Calculated properties

Calculations on a neutral Mg-on-Zn antisite in MgZnO2 (space group P3m1) (36-atom cell, from the pure elements) with PBE yield a formation energy E_f of -2.44 eV.